DFT results

Calculations on Au on the Pd site (site 2 of 4) in Al2NbPd9 (P4/mmm) (1 of 36 replaced) with DFT (r2SCAN) yield a lattice constant a of 3.904 Å, a lattice constant c of 11.66 Å, a mean distance from the doped site to its 12 nearest neighbours of 2.764 Å and a change in volume per atom of 0.327 %.
Calculations on Ag3AlAu4 (P4/mmm) with DFT (r2SCAN) yield a lattice constant a of 2.988 Å and a lattice constant c of 15.29 Å.
Calculations on Pd on the Ni site in InNi4Zr (F-43m) (1 of 16 replaced) with DFT (r2SCAN) yield a lattice constant a of 6.901 Å, a mean distance from the doped site to its 6 nearest neighbours of 2.515 Å and a change in volume per atom of 1.753 %.
Calculations on Nb2AlC MAX phase (P63/mmc) with DFT (r2SCAN) yield a lattice constant a of 3.104 Å and a lattice constant c of 13.95 Å. Experimentally, it has a = 3.1, c = 13.8 Å (MAX phase).
With DFT (r2SCAN), we obtain for Al3Y3Zn2 (Cmcm) a lattice constant a of 4.423 Å, a lattice constant b of 10.59 Å, a lattice constant c of 14.72 Å, a density of 4.611 g/cm³, a mean distance to the nearest neighbour of 2.776 Å and a shortest distance between two atoms of 2.574 Å.
With DFT (r2SCAN), we obtain for In substituting for Ga (site 2 of 2) in Sc3Ga2Al3N8 (P3m1) (1 in 6) a lattice constant a of 3.286 Å, a lattice constant c of 20.99 Å, a mean distance from the doped site to its 4 nearest neighbours of 2.146 Å and a change in volume per atom of 1.319 %.
With DFT-PBEsol, we obtain for Cu on the Mo site in D019 Co3Mo (dopant: Cu, 25%) a lattice constant a of 5.029 Å, a lattice constant c of 4.029 Å, a mean distance from the doped site to its 12 nearest neighbours of 2.504 Å and a change in volume per atom of -0.444 %.
Calculations on Rb3K2AgSb2 (R-3m) with DFT (r2SCAN) yield a lattice constant a of 6.104 Å and a lattice constant c of 29.30 Å.